When CaMgZn2Sn2Se8 [C2] is calculated with DFT (PBEsol) (remark: doubtful: the cell and its end members may not have kept one structure), the mixing energy relative to MgZnSnSe4 and CaZnSnSe4 in the Aem2 structure is 21.19 meV atom⁻¹.